Simulation summary

Task: estimate the DFT (PBEsol) result for Fe$_4$Pd$_6$ZnAg [I4/mmm, #139].
Answer: bulk modulus K 179 GPa

Task: estimate the DFT (PBEsol) result for Mn$_3$Pb [P4mm, #99].
Answer: bulk modulus K 107 GPa

Task: estimate the DFT (PBEsol) result for CsScO2 [P4/nmm].
Answer: bulk modulus K 47 GPa

Task: estimate the MACE-MPA-0 (machine-learned potential) result for ScInSSe [R3m, #160].
Answer: bulk modulus K 29 GPa